Simulation summary

An In atom (bonded to 5 O; 2.86 Å from the defect) at interstitial H (charge -1; as H on metal; nearest metals Zn at 1.6 Å, Zn at 1.7 Å, Ga at 2.7 Å, In at 2.9 Å and In at 3.3 Å) in amorphous InGaZnO4 (cooled at 3 K/ps) was studied in HSE06 on r2SCAN geometries (remark: such values missed their lab check, which had only other elements; a learned potential made the glass; usually not the lowest form at this charge), where its quadrupole coupling C_Q of ¹¹⁵In equals 322 MHz.